DFT results

Within HISS, AgGaGeO<sub>4</sub> (I-4, #82) (lattice parameters set to AgAlGeO<sub>4</sub> values) is found to have a theoretical minimum direct band gap of 4.223 eV.